First-principles data

r²SCAN predicts that the Ba-Pd-Cd compound Ba2PdCd (Amm2) has a calculated density of 5.68 g/cm3, a decomposition energy ΔE_d (compound minus competing phases) of 28 meV per atom, an atomization energy per atom of 2.75 eV per atom and a total DOS at the Fermi energy of 0.71 per eV per atom.
r²SCAN predicts that AgSbSe2 (Fd-3m) has a maximum eigenvalue of the hole effective-mass tensor of 0.36 m0, a separation ΔE between the top valence band and the next lower band at the hole band edge of 0.01 eV, a minimum interband spacing to the next-higher band over near-edge electron states of 0.00 eV, a closest approach in energy of the top valence band to the next lower band around the VBM of 0.00 eV, an energy separation between the CBM and the opposite-spin conduction band edge of 0.00 eV and a depth of the highest opposite-spin valence state below the valence band maximum of 0.00 eV.
r²SCAN gives chalcopyrite-type CuN2P a calculated Kane energy at the minimum direct band gap of 0.00 eV.
r²SCAN gives K2NaAlF6 (Fm-3m) a calculated density of 3.05 g/cm3, a decomposition energy ΔE_d (compound minus competing phases) of -47 meV per atom and an atomization energy per atom of 4.64 eV per atom. Experiment gives it a density of 3.002 g/cm³ (elpasolite, calculated from X-ray cell).